Calculated properties

Crystal  Space group  System  Theory  Remark  Result  observed
theta-TaN  -  (11-20) surface plane, 7.3 Å film  optB86b-vdW  -  electronic DOS in a window of about ±0.2 eV centered on the Fermi energy 0.531 states/eV per atom  -
WMoTe4  Pmn21, orthorhombic  two-dimensional crystal, 1 layer  r²SCAN+D3(BJ)  -  electronic DOS in a window of about ±0.2 eV centered on the Fermi energy 0.136 states/eV per atom  -
SrAg2Si2  I4/mmm  (100) surface, 8.8 Å film  r²SCAN+D3(BJ)  doubtful  electronic DOS in a window of about ±0.2 eV centered on the Fermi energy 0.397 states/eV per atom  -
PtPdZn2  Cmcm, orthorhombic  (001) surface plane, 4.0 Å film  DFT (PBEsol)  doubtful  electronic DOS in a window of about ±0.2 eV centered on the Fermi energy 0.343 states/eV per atom  -
α-WP2  -  (100) surface plane, 11.1 Å film  vdW-DF2  -  electronic DOS in a window of about ±0.2 eV centered on the Fermi energy 0.439 states/eV per atom  -
SrPd2As2  P4/nmm  (100) surface, 4.5 Å film  WC  -  electronic DOS in a window of about ±0.2 eV centered on the Fermi energy 0.740 states/eV per atom  -
NbSnS2Se2  Cm, monoclinic  two-dimensional crystal, 1 layer  PW91  -  electronic DOS in a window of about ±0.2 eV centered on the Fermi energy 0.436 states/eV per atom  -
TaNb3  Fm-3m, cubic  (110) surface plane, 4.7 Å film  WC  -  electronic DOS in a window of about ±0.2 eV centered on the Fermi energy 1.411 states/eV per atom  -
PtGa4  Ccce, orthorhombic  (110) surface plane, 10.1 Å film  r2SCAN meta-GGA  -  electronic DOS in a window of about ±0.2 eV centered on the Fermi energy 0.324 states/eV per atom  -
MnP-type PtSi  -  (100) surface plane, 8.4 Å film  DFT (PBEsol)  -  electronic DOS in a window of about ±0.2 eV centered on the Fermi energy 0.319 states/eV per atom  -
Y3Au2  -  slab cut parallel to the (100) plane, about 8 Å thick, with Pt for the outermost Au  r2SCAN meta-GGA  -  electronic DOS in a window of about ±0.2 eV centered on the Fermi energy 0.973 states/eV per atom  -
TaVC  P3m1, trigonal  (11-20) surface plane, 4.5 Å film  r2SCAN meta-GGA  -  electronic DOS in a window of about ±0.2 eV centered on the Fermi energy 0.837 states/eV per atom  -
W2MoSi6  Fmmm  (100) surface, 9.1 Å film  DFT (PBEsol)  -  electronic DOS in a window of about ±0.2 eV centered on the Fermi energy 0.490 states/eV per atom  -
Pd2Ni3  I4/mmm, tetragonal  -  DFT (PBE)  -  electronic DOS in a window of about ±0.2 eV centered on the Fermi energy 1.569 states/eV per atom; spin polarization P close to the Fermi level -70.04 %; maximum atom-resolved spin moment 0.729 Bohr magnetons  -
Hf2Au  I4/mmm, tetragonal  (001) surface plane, 5.8 Å film  DFT-LDA  -  electronic DOS in a window of about ±0.2 eV centered on the Fermi energy 1.958 states/eV per atom  -
CoNiSi2  Pmc21  (010) surface, 5.8 Å film  DFT (PBE)  -  electronic DOS in a window of about ±0.2 eV centered on the Fermi energy 0.768 states/eV per atom  -
Ta2NbGe6  C222  (001) surface, 6.8 Å film  DFT (PBEsol)  -  electronic DOS in a window of about ±0.2 eV centered on the Fermi energy 0.934 states/eV per atom  -
dhcp Co  P63/mmc  -  AM05  -  electronic DOS in a window of about ±0.2 eV centered on the Fermi energy 0.913 states/eV per atom; average band velocity magnitude at EF 3.232 10⁵ m/s; spin polarization P close to the Fermi level -61.99 %; maximum atom-resolved spin moment 1.578 Bohr magnetons  Co (phase not stated): ordered moment 1.71 μB (for Co, net of 3d and 4s parts, neutron diffraction)
TiFeB2  Pmn21, orthorhombic  (100) surface plane, 4.5 Å film  r2SCAN meta-GGA  not the ground state  electronic DOS in a window of about ±0.2 eV centered on the Fermi energy 0.512 states/eV per atom; spin polarization P close to the Fermi level 17.99 %; maximum atom-resolved spin moment 2.185 Bohr magnetons  -
Ta2Si  I4/mcm, tetragonal  (101) surface plane, 9.8 Å film  DFT (PBE)  -  electronic DOS in a window of about ±0.2 eV centered on the Fermi energy 0.854 states/eV per atom  -
FeSn2  I4/mcm  (101) surface, 10.2 Å film  DFT (PBEsol)  not the ground state  electronic DOS in a window of about ±0.2 eV centered on the Fermi energy 0.716 states/eV per atom; spin polarization P close to the Fermi level -37.13 %; maximum atom-resolved spin moment 2.052 Bohr magnetons  -
NbNi3  Pmmn  (100) surface, 4.3 Å film  DFT-LDA  -  electronic DOS in a window of about ±0.2 eV centered on the Fermi energy 0.828 states/eV per atom  -
W4Mo  Fmmm, orthorhombic  (010) surface plane, 6.7 Å film  optB88-vdW  -  electronic DOS in a window of about ±0.2 eV centered on the Fermi energy 0.938 states/eV per atom  -
MoN  P63/mmc  (10-10) surface, 9.8 Å film  DFT (PBEsol)  -  electronic DOS in a window of about ±0.2 eV centered on the Fermi energy 0.482 states/eV per atom  -
TiMo2  Fmmm, orthorhombic  -  r2SCAN meta-GGA  -  electronic DOS in a window of about ±0.2 eV centered on the Fermi energy 0.951 states/eV per atom; average band velocity magnitude at EF 4.922 10⁵ m/s  -
delta′-Ti2N  I41/amd, tetragonal  (110) surface plane, 7.3 Å film  DFT (PBE)  -  electronic DOS in a window of about ±0.2 eV centered on the Fermi energy 0.881 states/eV per atom  -
hcp Ti  -  (0001) surface plane, 4.6 Å film  r2SCAN meta-GGA  -  electronic DOS in a window of about ±0.2 eV centered on the Fermi energy 2.017 states/eV per atom  -
WTiO4  I-4m2, tetragonal  (100) surface plane, 7.9 Å film  DFT (PBEsol)  -  electronic DOS in a window of about ±0.2 eV centered on the Fermi energy 0.144 states/eV per atom  -
Ag3Zn  Pm-3m, cubic  -  PBE+SOC  -  electronic DOS in a window of about ±0.2 eV centered on the Fermi energy 0.270 states/eV per atom; average band velocity magnitude at EF 12.31 10⁵ m/s  -
AgSe  F-43m  (110) surface, 19.0 Å film  PW91  -  electronic DOS in a window of about ±0.2 eV centered on the Fermi energy 0.931 states/eV per atom  -
Ni6Ge2P  P-62m, hexagonal  (10-10) surface plane, 21.2 Å film  r2SCAN meta-GGA  -  electronic DOS in a window of about ±0.2 eV centered on the Fermi energy 0.309 states/eV per atom  -
EuPd2Si2  I4/mmm  -  PW91  doubtful  electronic DOS in a window of about ±0.2 eV centered on the Fermi energy 0.683 states/eV per atom; spin polarization P close to the Fermi level 2.21 %  -